Simulation summary

MACE-MPA-0 (machine-learned potential) predicts that zinc-blende ZnS (under uniaxial strain of +0.75% in the [111] direction) has a strain-induced change in total energy of 0.406 meV atom⁻¹ and a uniaxial stress σ (positive in tension) of 0.857 GPa.
MEAM (force field) gives wurtzite AlN [P63mc] (+1.2% biaxial strain in the (0001) plane) a strain-induced change in total energy of 3.258 meV atom⁻¹ and a mean biaxial stress (tension positive) of 4.024 GPa.
LDA predicts that tetragonal GaBAs2 [P-4m2, tetragonal] (-3.6% [110] uniaxial strain, lateral dimensions fixed) has a strain-induced change in total energy of 12.39 meV atom⁻¹ and a uniaxial stress σ (positive in tension) of -6.123 GPa.
Vashishta (force field) gives zinc-blende InP (ε_biax = +1.5% in the (111) plane) a strain-induced change in total energy of 4.533 meV atom⁻¹ and a mean biaxial stress (tension positive) of 1.876 GPa.